V3MnFe2C (Fd-3m)
functional: GGA-PBEsol
300 K nanowire resistivity for a square cross section 8 nm on a side: 187.8 μΩ-cm